Calculated properties

Compound & Space group & System & Theory & Remark & Result \\
\hline
2H-tungsten(IV) sulfide & P6$_3$/mmc & boron incorporated on the tungsten sublattice (BW) & hybrid DFT (HSE06) & not checked against measurements & acceptor level (0/-) above E$_v$ 0.34 eV; acceptor level (0/-) below E$_c$ 1.25 eV; double acceptor level (-/2-) above E$_v$ 1.12 eV; double acceptor level (-/2-) below E$_c$ 0.47 eV \\
HfZrO4 & Pc & W on Hf's site next to a vacancy of Zr, an ordered alloy, in its lowest form at each charge & hybrid DFT (HSE06) & the supercell may bias an open shell's anisotropy; not checked against measurements & ΔE$_{form}$ at ε$_{vol}$ = -1.5% (hydrostatic), q = -3, E$_F$ at VBM 99 meV; ΔE$_{form}$ at ε$_{vol}$ = +1.5% (hydrostatic), q = -3, E$_F$ at VBM -126 meV; formation energy at -2% (001) biaxial strain relative to the unstrained crystal, charge state -3, Fermi level at the valence band maximum -56 meV; formation energy at +2% (001) biaxial strain relative to the unstrained crystal, charge state -3, Fermi level at the valence band maximum -215 meV; ΔE^f (q = -3, E$_F$ = E$_v$, σ ∥ [100], ε = -1%) -46 meV; ΔE^f (q = -3, E$_F$ = E$_v$, σ ∥ [100], ε = +1%) 15 meV \\
amorphous SiO$_2$ with 4.1 OH/nm² & - & reaction SiMe(NMe2)3 → SiC7H21N3(H)* (in which the surface's O-H bond parts, with what it took from the surface in brackets; SiMe(NMe2)3 = tris(dimethylamino)(methyl)silane), A = 1.45 nm² per cell & optB88-vdW//r2SCAN+rVV10 & r2SCAN+rVV10 missed its lab check on barriers; one patch of a glass that a learned potential made; the reference surface relaxed to a lower form; the slab has a lower form & saddle-point energy relative to the isolated reactants -1.25 eV \\
alpha-gallium mononitride & - & chlorine incorporated on the nitrogen sublattice (ClN), charge state +2, free-carrier scattering neglected, defect concentration 1 × 10²⁰ cm⁻³, T = 300 K, RTA & HSE06 (partly with r2SCAN force constants) + T-matrix and Boltzmann transport & the same calculation in r2SCAN missed its lab check on dopants that give free carriers; the defect's scattering is probably a little low & 50% accumulation frequency of the lattice thermal conductivity 2.0 THz; mean free path below which phonons carry 50% of the heat 1200 nm \\
tetragonal (P42/nmc) HfO2 with Al on 12.5% of the cation sites and compensating vacancies on 3.12% of the O sites, with the dopants filling adjacent cation planes in turn, normal to the polar phase's a axis & - & σ = 0, Hf$_{28}$Al$_4$O$_{62}$ supercell & r2SCAN+rVV10 & the tetragonal cell is distorted, and is tetragonal only on average & effective CN of Al 4.4; average bond distance of Al to its bonded neighbors 1.850 Å; effective CN of Hf 6.5; average bond distance of Hf to its bonded neighbors 2.124 Å; effective CN of O 3.1; average bond distance of O to its bonded neighbors 2.083 Å \\
isolated slab with 5 metal-atom layers built from bulk Fm-3m HfO$_2$ in the (111) orientation & - & at +3% biaxial strain, bare, held to its symmetry & r2SCAN on r2SCAN+rVV10 geometries & not checked against measurements; keeps its phase only while its symmetry is held & specific surface energy (mean of both faces, relative to the equally strained crystal) 1.36 J/m²; E − E$_{bulk}$(monoclinic P21/c, unstrained) 680.1 meV per cation; absolute vacuum-level difference between the two surfaces 0.00 eV \\
amorphous InGaZnO$_4$ with 6.9 OH/nm² & - & reaction MoO2Cl2 → MoO2Cl* + Cl* at a full inhibitor layer of (dimethylamino)trimethylsilane (bound by SiMe3(NMe2) + H* → SiC3H9* + C2H7N; 3.4 per nm²), less one molecule per cell,, 1.16 nm² periodic slab, gas held at 10 Pa & transition-state theory on r2SCAN+rVV10 & not checked against measurements; one patch of a glass that a learned potential made; the product can fall back, so it assumes a further step that takes 1 s; the slab has a lower form; with estimated vibrations & log₁₀ of the net reaction rate per surface site (s⁻¹) at 250 °C, side reactions ignored 4.0; log₁₀ of the net reaction rate per surface site (s⁻¹) at 400 °C, side reactions ignored 0.6; log₁₀ of the net reaction rate per surface site (s⁻¹) at 550 °C, side reactions ignored -1.9 \\
bare molybdenum(110) & - & bis(tert-butylimido)bis(dimethylamido)molybdenum adsorbed on a full inhibitor layer of trimethoxy(propyl)silane (bound by Si(nPr)(OMe)3 → SiC5H13O2* + CH2O* + ½ H2; 2.0 per nm²), A = 1.54 nm² per cell & transition-state theory on optB88-vdW//r2SCAN+rVV10 & not checked against measurements; with estimated vibrations & Arrhenius desorption activation energy of the intact molecule at 250 °C 1.04 eV; log10 of the rate coefficient for molecular desorption in s⁻¹ at 150 °C 7.3; log10 of the rate coefficient for molecular desorption in s⁻¹ at 250 °C 9.7; log10 of the rate coefficient for molecular desorption in s⁻¹ at 350 °C 11.3 \\
zirconium–tellurium neutral-atom pair in isolation & - & in the lowest electronic state located & scalar-relativistic r2SCAN & - & E(next) − E(lowest) for the electron configurations found at R = 0.4 Å 0.61 eV; E(next) − E(lowest) for the electron configurations found at R = 0.45 Å 0.41 eV; E(next) − E(lowest) for the electron configurations found at R = 0.5 Å 0.21 eV; E(next) − E(lowest) for the electron configurations found at R = 1.1 Å 0.62 eV; E(next) − E(lowest) for the electron configurations found at R = 1.2 Å 0.08 eV; E(next) − E(lowest) for the electron configurations found at R = 1.3 Å 0.22 eV \\
2H-aluminium nitride & - & arsenic incorporated on the nitrogen sublattice (AsN), charge +1, spin 1/2, about C3v symmetry, nucleus: Al with 4 N at 1.86 to 1.93 Å, 4.77 Å from the atom with the most spin, mean of 3 alike & PBEsol on HSE06 geometries & - & spin-up minus spin-down electron count in the atom's Voronoi cell 0.007 electrons \\
rutile TiO2 with 2 Al for Ti and 1 O vacancy in 16 formula units & - & lowest arrangement found, (101) film clamped to the lattice of MoO2, space group P1, the ideal rutile cell's axes & DFT-LDA & not checked against measurements; the rutile cell can't hold a distortion that may lower it; for one orientation of the dopants & a-axis length 4.583 Å; unit cell parameter b 4.814 Å; c-axis lattice constant 2.881 Å; V$_f$.u. 31.72 Å^3; largest absolute difference between a cell angle and 90° 3.2 degrees \\
plasma-free ALD of Rh metal on Rh(111) by successive pulses of RhCl3, CH3CH2I and H2 & - & doses: 10 Pa for 2 s then 100 Pa for 10 s then 100 Pa for 10 s, with 5 s purges & a mean-field microkinetic model on RPBE//rev-vdW-DF2 (worse than guessing on published processes) & this model missed its lab check; self-limited growth & net Rh deposition per ALD cycle at 100 °C 1.4 atoms/nm² \\